Relaxed structures from a DFT study of randomly placed Pt atoms on Al sites in Al (Fm-3m); 2.9 per 100 lattice sites

They can include metastable forms, forms that only their symmetry keeps from distorting, and reference structures, such as a clean host or a free molecule. Many lattices were held, and may come from another functional. Learned potentials proposed many of the starting structures, and made any amorphous part.

A periodic cell (202 Al and 6 Pt atoms), relaxed in PBEsol with the lattice free:
208
Lattice="3.998 -10.0116 10.0635 3.976 -7.9765 -12.0345 13.9722 6.0035 0.0047" pbc="T T T"
Al 6.118 -8.041 -10.086
Al 7.978 -5.956 -10.05
Al 11.914 -6 -10.024
Al 9.969 -3.986 -10.048
Al 13.981 -4.026 -10.039
Al 17.953 -4.001 -10.038
Al 15.972 -1.976 -10.029
Al 5.986 -9.986 -8.052
Al 9.941 -6.007 -8.051
Al 17.951 -5.969 -8.062
Al 15.969 -4.012 -8.05
Al 9.941 -9.975 -8.044
Al 4.005 -8.006 -8.044
Al 7.98 -8.024 -8.02
Al 11.954 -7.978 -8.043
Al 6.013 -6.021 -8.05
Al 13.989 -5.976 -8.042
Al 7.976 -3.972 -8.006
Al 11.979 -3.992 -8.033
Al 13.987 -2.001 -8.013
Al 15.964 0.009 -8.032
Al 5.988 -11.979 -6.026
Al 9.953 -11.973 -6.018
Al 7.969 -9.984 -5.982
Al 11.97 -9.981 -6.014
Al 5.975 -7.99 -6.023
Al 9.965 -7.991 -6.03
Al 13.965 -7.972 -6.03
Al 17.951 -7.975 -6.02
Al 3.969 -6.006 -6.003
Al 7.974 -5.967 -6.004
Al 11.964 -5.979 -6.016
Al 15.956 -5.984 -5.993
Al 5.949 -3.994 -5.998
Al 9.977 -3.974 -6.007
Al 13.98 -3.973 -6.017
Al 17.935 -3.985 -6.021
Al 7.975 -1.985 -6.005
Al 11.983 -1.969 -5.993
Al 15.969 -1.95 -5.987
Al 13.997 0.018 -5.972
Al 15.965 1.996 -5.973
Al 9.981 -13.989 -3.974
Al 7.965 -11.992 -3.999
Al 11.967 -11.978 -3.995
Al 15.969 -11.978 -3.988
Al 5.975 -9.983 -3.998
Al 9.973 -9.988 -3.991
Al 13.961 -9.986 -3.998
Al 17.957 -9.998 -3.983
Al 3.953 -7.966 -4.013
Al 7.979 -7.977 -4.003
Al 11.966 -7.978 -3.995
Al 15.96 -7.989 -3.996
Al 19.953 -7.999 -3.993
Al 5.991 -5.974 -3.991
Al 9.977 -5.972 -4.005
Al 13.957 -5.974 -4
Al 17.96 -5.994 -3.995
Al 3.955 -4.035 -4.01
Al 7.949 -3.968 -3.988
Al 11.963 -3.963 -3.992
Al 15.963 -3.994 -4.005
Al 5.949 -1.986 -3.971
Al 9.942 -1.964 -3.973
Al 13.992 -1.944 -3.997
Al 11.927 0.015 -3.984
Pt 15.965 0.061 -3.99
Al 14.015 1.993 -3.983
Al 7.944 0.026 -3.942
Pt 3.941 -2.179 -2.127
Al 9.993 -15.997 -1.975
Al 7.973 -13.99 -1.98
Al 15.985 -14.015 -1.995
Al 11.992 -13.942 -1.986
Al 5.979 -11.992 -1.979
Al 9.969 -11.978 -1.979
Al 13.989 -11.993 -1.992
Al 17.972 -12.03 -1.964
Al 7.972 -9.994 -1.981
Al 11.975 -9.979 -1.973
Al 15.971 -9.997 -1.979
Al 19.974 -10.004 -1.967
Al 5.972 -7.985 -1.997
Al 9.976 -7.979 -1.989
Al 13.965 -7.987 -1.981
Al 17.962 -8.001 -1.979
Al 3.95 -6.042 -2.036
Al 7.971 -5.981 -1.986
Al 11.963 -5.973 -1.977
Al 15.961 -5.987 -1.989
Al 2.009 -4.007 -1.994
Al 5.92 -3.981 -1.992
Al 9.95 -3.974 -1.986
Al 13.968 -3.965 -1.997
Al 17.945 -3.979 -1.999
Al 7.937 -1.989 -1.96
Al 11.974 -1.964 -1.99
Al 15.95 -1.964 -2.016
Al 5.891 -0.024 -1.969
Al 13.988 0.017 -1.997
Al 9.945 0.052 -1.971
Al 12.007 1.993 -2.011
Al 13.995 3.981 -1.966
Al 8.026 -16.031 0.019
Al 9.989 -13.995 0.024
Al 7.979 -11.999 0.033
Al 11.985 -11.982 0.037
Al 15.973 -12 0.036
Al 5.98 -9.991 0.026
Al 9.977 -9.98 0.035
Al 13.974 -9.99 0.038
Al 17.963 -10.001 0.038
Al 3.975 -7.993 -0.003
Al 7.978 -7.993 0.021
Al 11.969 -7.978 0.034
Al 15.968 -7.987 0.036
Al 19.962 -8.004 0.044
Al 5.963 -5.973 0.015
Al 9.961 -5.975 0.031
Al 13.96 -5.979 0.028
Al 17.956 -5.998 0.032
Al 3.977 -4.029 -0.024
Al 11.967 -3.97 0.024
Al 15.953 -3.983 0.02
Al 7.901 -3.942 0.011
Al 13.96 -1.962 0.019
Al 2.223 -1.947 0.005
Al 5.734 -1.914 -0.029
Al 9.964 -1.948 0.014
Al 0.058 -0.066 0.017
Al 7.962 0.031 -0.02
Al 15.963 0.035 0.042
Al 11.966 0.067 0.045
Pt 4.057 0.272 -0.017
Al 6.018 2.022 -0.033
Al 9.978 2.003 0.008
Al 14.011 2.031 0.04
Al 11.985 3.937 0.038
Al 5.894 -0.039 1.939
Al 7.978 -14.03 2.041
Al 5.983 -12.011 2.036
Al 9.969 -12.003 2.045
Al 7.983 -10.001 2.038
Al 11.972 -9.988 2.049
Al 5.989 -8.006 2.032
Al 9.97 -7.982 2.043
Al 3.984 -6.036 2.024
Al 7.972 -5.986 2.026
Al 11.969 -5.983 2.041
Al 15.966 -5.99 2.045
Al 2.053 -3.958 1.979
Al 9.962 -3.991 2.027
Al 13.967 -3.99 2.037
Al 17.959 -3.992 2.041
Al 5.939 -3.947 1.988
Al 7.946 -1.966 1.983
Al 11.968 -2.003 2.024
Al 15.963 -1.996 2.032
Al 13.943 0.037 2.016
Al 9.995 0.055 1.997
Al 13.972 -11.993 2.057
Al 15.968 -10.003 2.055
Al 13.97 -7.986 2.051
Al 17.964 -8.016 2.061
Pt 3.995 -2.098 2.105
Pt 11.97 2.004 2.056
Al 7.971 -12.023 4.027
Al 7.989 -7.999 4.043
Al 11.964 -8.001 4.043
Al 5.976 -5.978 4.02
Al 3.987 -3.995 4.008
Al 7.961 -3.984 4.01
Al 11.98 -3.994 4.041
Al 9.979 -1.98 4.004
Al 13.965 -1.995 4.035
Al 11.975 0.025 3.991
Al 15.959 0.023 4.006
Al 5.995 -10.014 4.053
Al 9.978 -9.998 4.077
Al 13.951 -9.986 4.089
Al 3.995 -8.014 4.05
Al 15.98 -8.011 4.074
Al 9.989 -6.001 4.066
Al 13.962 -6.001 4.066
Al 17.965 -6.017 4.062
Al 15.971 -4 4.057
Al 7.998 -5.995 6.035
Al 9.994 -4.017 6.038
Al 11.976 -2.008 6.033
Al 15.971 -2.009 6.044
Al 6.011 -11.986 6.08
Al 8.002 -10.032 6.054
Al 6.022 -8.037 6.072
Al 9.982 -8.026 6.117
Al 13.932 -8.001 6.103
Al 4.002 -6.035 6.055
Al 11.968 -6.039 6.093
Al 15.966 -6.021 6.08
Al 13.971 -4.03 6.063
Al 17.998 -4.026 6.086
Al 6.124 -10.076 8.115
Al 4.036 -8.054 8.075
Pt 11.916 -8.054 8.069
Al 7.973 -7.983 8.062
Al 13.958 -6.056 8.082
Al 10.005 -6.036 8.058
Al 15.994 -4.026 8.078

A periodic cell (202 Al and 6 Pt atoms), relaxed in PBEsol with the lattice free:
208
Lattice="4.0838 -7.9712 -11.9929 -12.0049 4.0781 -7.9746 7.979 11.9819 -4.0775" pbc="T T T"
Al 0.078 6.059 -22.053
Al -1.894 4.069 -22.038
Al 0.092 4.041 -20.063
Al 2.064 6.056 -20.055
Al -5.913 -1.905 -19.987
Al -3.917 0.085 -19.999
Al -1.898 2.07 -20.032
Al -3.934 4.088 -20.012
Al -1.936 6.073 -20.029
Al 0.052 8.078 -20.038
Al 4.052 2.036 -18.055
Al 6.045 4.037 -18.066
Al 2.053 8.073 -18.064
Al -5.904 -3.921 -17.983
Al -7.933 -1.907 -17.972
Al -3.918 -1.944 -17.997
Al 2.061 0.047 -17.971
Al -5.929 0.095 -17.985
Al -1.932 0.063 -17.993
Al -3.931 2.086 -18.003
Al 0.067 2.057 -18.027
Al -1.926 4.081 -18.015
Al 2.062 4.062 -18.04
Al -3.96 6.079 -18.007
Al 0.063 6.078 -18.029
Al 4.041 6.058 -18.041
Al -1.966 8.074 -18.04
Al 0.056 10.069 -18.027
Al 8.055 4.027 -16.062
Al 6.025 6.049 -16.053
Al -1.962 10.066 -16.069
Al 0.068 -3.966 -16.016
Al -3.914 -3.947 -15.997
Al 2.07 -1.984 -16.016
Al -5.924 -1.909 -15.964
Al -1.946 -1.93 -15.977
Al 4.065 0.036 -16.022
Al -7.951 0.096 -15.976
Al -3.94 0.08 -16.001
Al 0.054 0.063 -15.996
Al 6.059 2.03 -16.05
Al -5.942 2.081 -15.98
Al -1.951 2.07 -15.99
Al 2.056 2.062 -16.02
Al -3.961 4.085 -16.003
Al 0.053 4.088 -16.01
Al 4.042 4.064 -16.042
Al -5.966 6.091 -15.998
Al -1.943 6.084 -16.012
Al 2.027 6.091 -16.012
Al 3.983 8.033 -16.015
Al -3.966 8.09 -16.012
Al 0.045 8.078 -16.009
Al 2.04 10.065 -16.037
Al 10.058 4.005 -14.062
Al 8.032 6.022 -14.052
Al 6.018 8.049 -14.071
Pt 1.971 8.145 -14.067
Al 0.069 -5.954 -13.996
Al 2.071 -3.968 -14.023
Al -1.95 -3.922 -13.975
Al 4.067 -1.965 -14.021
Al 0.045 -1.946 -13.994
Al 2.048 0.046 -14.011
Al 6.07 0.024 -14.031
Al -9.954 0.094 -13.969
Al -5.933 0.084 -13.956
Al -1.996 0.056 -13.953
Al -3.953 2.048 -13.962
Al 4.041 2.043 -14.031
Al 8.062 2.014 -14.043
Al -7.944 2.082 -13.975
Al 0.024 2.058 -14.004
Al 6.04 4.035 -14.046
Al -5.947 4.068 -13.982
Al -1.965 4.063 -13.998
Al 2.018 4.056 -14.018
Al -3.946 6.098 -13.986
Al 0.036 6.145 -14
Al 3.984 6.076 -14.043
Al -5.956 8.082 -13.997
Al -1.996 8.102 -14.027
Al -3.964 10.068 -14.02
Al 0.034 10.053 -14.042
Al -1.975 12.06 -14.038
Al -3.961 -1.909 -13.932
Pt -1.957 10.129 -12.183
Al 6.007 6.041 -12.056
Al 10.032 6.009 -12.067
Al 1.984 6.116 -12.06
Al 3.98 8.037 -12.085
Al 8.011 8.028 -12.071
Al 1.997 9.986 -12.089
Al 0.018 12.022 -12.067
Al -2.007 14.081 -12.065
Al 2.06 -5.956 -12.001
Al 4.071 -3.976 -12.013
Al 0.048 -3.946 -11.992
Al 2.049 -1.966 -12.003
Al 6.073 -1.987 -12.026
Al -2.025 -1.919 -11.967
Al 0.043 0.044 -12.005
Al 4.043 0.025 -12.026
Al -5.942 2.036 -12.002
Al -2.001 2.025 -12.004
Al 2.029 2.043 -12.021
Al 6.04 2.022 -12.032
Al -9.977 2.116 -12
Al 8.042 4.01 -12.041
Al -7.969 4.078 -11.98
Al -3.971 4.082 -11.978
Al 0.021 4.085 -12.011
Al 4.012 4.058 -12.043
Al -5.951 6.086 -11.994
Al -1.975 6.058 -11.977
Al -3.87 8.099 -11.969
Al -0.094 8.09 -12.007
Al -5.977 10.056 -12.012
Al -3.965 12.033 -12.046
Al -7.973 0.07 -11.937
Pt -4.019 0.051 -11.912
Al 3.992 6.037 -10.054
Al 8.024 6.01 -10.063
Al 6.002 8.025 -10.061
Al -3.863 10.003 -10.08
Al -0.12 9.984 -10.118
Al 3.969 10.03 -10.088
Al -1.984 12.041 -10.109
Al 1.958 12.024 -10.11
Al 0.019 14.015 -10.114
Al 2.056 -3.965 -9.995
Al 4.049 -1.977 -10.01
Al -4.003 -1.916 -9.975
Al 0.021 -1.948 -10.007
Al 2.022 0.042 -9.997
Al 6.043 0.007 -10.027
Al -5.965 0.09 -9.952
Al -2.014 0.061 -9.989
Al -3.987 2.032 -9.997
Al 0.007 2.022 -10.036
Al 4.025 2.022 -10.028
Al -7.936 2.052 -9.952
Al -5.972 4.008 -9.982
Al -1.993 3.98 -9.983
Al 2.009 4.026 -10.006
Al 6.022 4.021 -10.042
Al -9.975 4.08 -10
Al -7.978 6.049 -9.987
Al -3.971 6.038 -9.997
Al -0.009 6.066 -10.033
Al 1.978 8.048 -10.039
Al -5.98 8.07 -10.026
Al -8.001 10.063 -10.019
Pt -2.03 7.914 -9.895
Al 6.007 6.009 -8.064
Al -0.038 8.025 -8.053
Al 3.989 8.015 -8.06
Al 8.015 7.987 -8.058
Al 1.955 10.008 -8.077
Al 6.002 10.018 -8.08
Al -0.032 12.003 -8.105
Al 3.985 12.021 -8.104
Al 1.963 13.996 -8.067
Al 2.028 -1.959 -7.993
Al -1.988 -1.937 -7.999
Al 4.025 0.016 -8.006
Al -4 0.063 -7.97
Al 0.027 0.056 -7.968
Pt -5.906 2.042 -8.042
Al -1.945 2.014 -7.973
Al 1.992 2.027 -7.992
Al -7.951 4.023 -7.999
Al -3.987 4.009 -8.004
Al -0.003 4.006 -7.995
Al 4.011 4.006 -8.009
Al -1.988 6.013 -8.007
Al 1.98 6.019 -8.034
Al -5.977 6.07 -8.027
Al -3.984 8.037 -8.031
Al -2.01 9.997 -8.042
Al 6.017 7.983 -6.052
Al 3.983 10.007 -6.084
Al 8.014 9.971 -6.071
Al 5.988 12.004 -6.096
Al 0.028 -1.991 -5.989
Al 1.999 0.045 -6.016
Al -1.978 0.059 -6.008
Al -4.043 2.022 -6.027
Pt 0.015 2.018 -6.008
Al 4.044 2.002 -6.024
Al -5.994 4.013 -6.043
Al -1.985 3.973 -6.007
Al 1.977 3.991 -6.03
Al -4.011 6.016 -6.028
Al -0.01 6.043 -6.037
Al 4.015 6.001 -6.04
Al 1.996 8.004 -6.038
Al -0.001 3.983 -4.05
Al 3.994 7.996 -4.054
Al 5.98 9.988 -4.074
Al 0.013 0.049 -4.039
Al -1.978 2.02 -4.032
Al 1.999 2.001 -4.045
Al 4.007 3.984 -4.038
Al 1.996 5.984 -4.043
Al -0.004 2.003 -1.999
Al 2.001 3.984 -2.044
Al 0.006 -0.003 -0.011

A periodic cell (202 Al and 6 Pt atoms), relaxed in PBEsol with the lattice free:
208
Lattice="0.0006 7.9965 11.9929 0.0043 -12.0089 8.0048 16.0025 -0.0036 0.0031" pbc="T T T"
Al 0.032 -0.031 0.036
Al 12.019 -0.016 0.011
Pt 4.097 -2.02 1.904
Al 8.034 -2.014 1.989
Al 12.025 -2.015 2.025
Al 14.025 -0.052 2.043
Al 5.976 -0.029 1.992
Al 10.016 -0.007 2.008
Al 15.976 -2.007 2.071
Al 2.035 -0.144 2.053
Al 1.993 -5.971 3.991
Al 5.979 -5.973 4.003
Al 7.987 -4.002 3.992
Al 12.034 -4.007 3.997
Al 15.993 -3.972 4.002
Al 3.951 -3.885 3.964
Al 6.004 -2.008 3.964
Al 9.978 -2.01 4.007
Pt 13.941 -2.022 4.019
Al 3.951 -0.122 3.954
Al -0.001 -0.05 4.002
Al 7.986 -0.01 3.992
Al 12.026 -0.027 4.006
Al 2.01 1.956 3.978
Al 5.974 1.964 3.978
Al 9.999 1.996 4.003
Al 14.007 2.011 4.001
Pt 1.904 -1.994 4.11
Al 1.994 -8.022 5.985
Al 5.989 -8.005 6.001
Al 10.006 -8.001 6.015
Al 14.02 -8.024 6.028
Al 0.005 -5.994 5.961
Al 3.979 -5.984 5.982
Al 7.99 -5.997 6.014
Al 12.03 -6.01 5.999
Al 1.984 -3.976 5.971
Al 5.97 -3.982 5.984
Al 10.018 -4.013 5.993
Al 14.022 -3.976 5.97
Al 3.964 -2.005 6.014
Al 7.993 -2 6.014
Al 12.022 -2.003 5.983
Al 15.985 -2.008 5.974
Al 1.99 -0.033 5.978
Al 5.976 -0.029 5.976
Al 10.016 -0.008 5.997
Al 14.016 -0.045 5.968
Al 0.016 1.977 5.961
Al 3.974 1.974 5.967
Al 7.993 1.981 6.002
Al 12.02 1.977 6.004
Al 10.002 3.991 6.004
Al 2.01 -10.052 8.033
Al 5.978 -10.016 8.012
Al 10.014 -10.013 8
Al 14.028 -10.019 8.015
Al 0.025 -8.018 7.997
Al 3.991 -8.011 7.991
Al 8.002 -8.009 7.999
Al 12.004 -8.015 8.005
Al 1.997 -6.008 7.973
Al 5.985 -6.015 7.989
Al 10.008 -6.015 7.999
Al 14.026 -6.015 7.992
Al 0.017 -3.995 7.989
Al 3.987 -4.012 8.004
Al 7.993 -4.016 8.004
Al 12.01 -4 7.992
Al 1.994 -2.002 8.042
Al 5.994 -2.004 8.012
Al 10.001 -2.003 8.005
Al 14.003 -2.013 8.039
Al 3.992 -0.008 7.991
Al 8.004 0.003 7.998
Al 12.015 -0.014 7.986
Al 15.996 -0.024 7.979
Al 1.987 2.005 8.002
Al 5.996 1.991 7.986
Al 10.011 1.989 7.999
Al 14.018 1.992 7.989
Al 0.01 4.011 7.987
Al 3.993 4.008 7.976
Al 7.998 3.992 8
Al 12.007 3.992 8.008
Al 3.991 6.012 9.945
Al 0.027 -10.047 10.024
Al 3.983 -10.012 10.01
Al 8.001 -10.007 9.981
Al 12.021 -10.028 9.995
Al 2.006 -8.008 10.009
Al 5.983 -8.01 10.002
Al 10.001 -8.021 9.992
Al 14.032 -8.011 9.999
Al 0.028 -6.019 10.024
Al 3.981 -6.023 10.021
Al 7.998 -6.023 9.996
Al 12.006 -6.021 9.996
Al 1.993 -4.035 10.029
Al 5.981 -4.026 10.01
Al 10.006 -4.01 10.007
Al 14.028 -4.031 10.016
Al 3.991 -2.024 10.013
Al 7.999 -2.015 9.997
Al 12.018 -1.998 10.018
Al 16.001 -2.014 10.033
Al 1.994 0.004 10.008
Al 6.007 -0.008 9.992
Al 10.008 -0.01 9.998
Al 14.006 -0.004 9.985
Al 4.012 1.997 9.993
Al 7.997 2.007 10.008
Al 12.013 1.981 10.018
Al 16 1.995 10.031
Al 2.009 4 10.013
Al 5.992 4.008 10.005
Al 10.011 3.985 10.003
Al 14.01 3.985 10.005
Al 0.021 6.011 9.99
Al 8.005 5.994 9.982
Al 12.006 5.991 9.998
Al 0.036 -7.997 11.993
Al 3.976 -8.005 11.994
Al 7.997 -8.026 11.994
Al 12.01 -8.022 11.991
Pt 2.007 -6.057 11.968
Al 6.011 -6.007 12.004
Al 10.002 -6.008 11.998
Al 14.003 -6.009 12.007
Al 0.041 -4.018 12.014
Al 3.953 -4.03 12.006
Al 8 -4.011 12.005
Al 12.025 -4.003 12.014
Al 1.984 -1.978 11.985
Al 5.99 -2.009 12
Al 10.02 -2.005 12.001
Al 14.02 -1.987 12.032
Al 3.99 -0.01 12.006
Al 8.004 0 11.987
Al 12.049 -0.004 12.034
Al 1.991 2.024 12.039
Al 5.986 2.011 12.015
Al 10.031 1.993 12.006
Al 14.023 1.968 12.05
Al 4 4.013 12.01
Al 7.994 3.997 11.999
Al 12.03 3.982 12.029
Al 2.037 5.994 11.987
Al 5.992 5.99 11.989
Al 10.006 5.982 11.983
Al 14.02 5.993 11.976
Al 3.987 7.979 11.996
Al 7.986 7.984 11.995
Al 15.995 -0.014 12.054
Al 0.015 4.018 12.059
Al 2.002 -7.998 13.968
Al 5.98 -8.015 13.987
Al 14.033 -8.006 13.996
Al 0.054 -5.994 13.976
Al 3.954 -5.996 13.975
Al 8.002 -6.005 13.999
Al 12.02 -6.006 14.001
Al 2 -4.003 13.998
Al 5.961 -4.012 14.003
Al 10.006 -4.007 14.002
Al 14.051 -4.029 14.002
Al 0.02 -1.996 14.008
Al 3.953 -2.019 14.016
Al 8.002 -2.015 14
Al 12.044 -1.987 14.004
Al 2.022 -0.013 14.022
Al 5.984 -0.005 14.012
Al 9.996 -0.004 13.996
Pt 14.084 -0.013 14.033
Al 0.002 2.002 14.037
Al 3.981 2.001 14.02
Al 8.011 1.996 13.986
Al 12.054 1.98 14.011
Al 5.991 4.02 13.99
Al 10.025 3.993 13.998
Al 14.021 4.042 14.042
Al 2.031 4.137 14.056
Al 2.003 -6.02 16.013
Al 5.994 -6.006 15.989
Al 10.006 -6.009 16.007
Al 14.024 -6.007 16.01
Al 0.039 -3.963 15.977
Al 3.947 -3.98 15.982
Al 7.997 -3.999 15.999
Al 12.029 -3.989 15.99
Al 6.01 -2.012 15.996
Al 10.016 -1.998 15.995
Al 13.996 -1.976 15.967
Pt 1.939 -1.928 15.955
Al 0.004 -0.014 15.988
Al 3.971 -0.018 16.008
Al 7.999 0.002 16.014
Al 12.035 -0.006 15.986
Al 14.008 1.941 15.985
Al 10.024 1.978 15.998
Al 2.005 -3.981 17.975
Al 5.973 -4.011 17.997
Al 10.012 -3.998 17.993
Al 14.037 -3.989 17.995
Al 0.022 -2.002 17.957
Al 3.97 -2.002 17.955
Al 7.99 -2.014 18.006
Al 12.02 -1.993 17.988
